{"formula": "Co2AgAl", "sg": "P3m1", "xc": "PET-OMat-S (machine-learned potential)", "VRH shear modulus G [GPa]": 48.39, "Young's modulus E in the Hill approximation [GPa]": 129.9, "C11 [GPa]": 198.7, "C12 [GPa]": 117.8, "C13 [GPa]": 93.41, "C33 [GPa]": 227.6}
{"formula": "tetragonal V3Cr2(0 0 1) slab", "sg": "I4/mmm, No. 139", "case": "film thickness 21.8 Å", "xc": "r²SCAN", "electron work function [eV]": 3.97}
{"formula": "Au2AsPO8", "sg": "P-4", "xc": "HSE", "VRH shear modulus G [GPa]": 41.97, "Young's modulus E in the Hill approximation [GPa]": 101.5, "enthalpy of mixing ΔH_mix from the I-4 end members AuAsO4 and AuPO4 [meV atom⁻¹]": 7.295, "Voigt-Reuss-Hill Poisson ratio ν_VRH": 0.209, "speed of sound (longitudinal, polycrystalline) [km/s]": 4.177, "transverse wave speed cT in a polycrystalline solid [km/s]": 2.534}
{"formula": "Ta2Nb4As3P3", "sg": "Cm", "case": "neutral P-on-As antisite (next to 2 Nb and 4 Ta), 36-atom cell", "xc": "HSE12", "electronic density of states near the Fermi level (within about 0.4 eV) [states/eV per atom]": 0.148}
{"formula": "cubic PtIn2", "sg": "Fm-3m, No. 225", "xc": "r²SCAN+SOC", "remark": "doubtful: it includes the strain energy of another functional's geometry", "formation energy per atom [eV per atom]": -0.59}
{"formula": "tetragonal ReGaSi(1 1 0) slab", "sg": "P4/nmm, No. 129", "case": "film thickness 11.2 Å", "xc": "PET-OMat-S (machine-learned potential)", "surface formation energy [J/m2]": 1.70}
{"formula": "Ta6Zn7", "sg": "R-3m", "case": "(10-11) surface, 8.5 Å film", "xc": "r²SCAN", "surface formation energy [J/m2]": 2.58}
{"formula": "tetragonal Sc3Zn2In(1 0 1) slab", "sg": "P4/mmm, No. 123", "case": "film thickness 9.5 Å", "xc": "r²SCAN+SOC", "computed electronic band gap [eV]": 0.00}
{"formula": "orthorhombic Mn6Fe4CoGe", "sg": "Amm2, No. 38", "xc": "PET-OMat-S (machine-learned potential)", "VRH shear modulus G [GPa]": 79.34, "Young's modulus E in the Hill approximation [GPa]": 205.3, "highest Gamma-point phonon wavenumber of the calculated cell [1/cm]": 309.3, "enthalpy of mixing ΔH_mix from the Cmmm end members Mn6Co5Ge and Mn6Fe5Ge [meV atom⁻¹]": 0.063, "Voigt-Reuss-Hill Poisson ratio ν_VRH": 0.294, "speed of sound (longitudinal, polycrystalline) [km/s]": 5.775}
{"formula": "CoOsF6", "sg": "R-3", "case": "(11-20) surface, 10.4 Å film", "xc": "GGA-PBEsol", "largest atomic spin magnetic moment [Bohr magnetons]": 2.602}
{"formula": "BaZn2Si2", "sg": "I4/mmm", "xc": "r²SCAN+SOC", "electronic density of states near the Fermi level (within about 0.2 eV) [states/eV per atom]": 0.170}
{"formula": "monoclinic MoOCl3", "sg": "C2, No. 5", "case": "P at the O position, sublattice concentration 1/6", "xc": "rVV10", "computed largest Eg near the Fermi energy [eV]": 0.509, "computed highest occupied to lowest unoccupied eigenvalue gap [eV]": 0.509}
{"formula": "rhombohedral Ga2Al5Sb7", "sg": "R3m, No. 160", "case": "neutral Ga vacancy (site 2 of 2), 42-atom host supercell", "xc": "r²SCAN", "average outward relaxation of the first-neighbor shell around the defect [Å]": -0.266, "maximum host-atom displacement Δr_max [Å]": 0.321}
{"formula": "tetragonal Cu8Se(1 0 0) slab", "sg": "I4/mmm, No. 139", "case": "film thickness 15.6 Å", "xc": "GGA-PBEsol", "remark": "doubtful", "electronic density of states near the Fermi level (within about 0.2 eV) [states/eV per atom]": 0.312}
{"formula": "tetragonal Ba2FeNbO6", "sg": "P4/mmm, No. 123", "case": "neutral Fe vacancy, 40-atom host supercell", "xc": "GGA-PBEsol", "remark": "not the ground state", "electronic density of states near the Fermi level (within about 0.4 eV) [states/eV per atom]": 0.100, "spin polarisation of the electronic states near the Fermi level [%]": -53.43, "net spin magnetisation per cell [Bohr magnetons]": 9.994, "largest atomic spin magnetic moment [Bohr magnetons]": 2.675}
{"formula": "triclinic Ca3Ni3Ga8", "sg": "P-1, No. 2", "xc": "r²SCAN", "electronic density of states near the Fermi level (within about 0.4 eV) [states/eV per atom]": 0.332}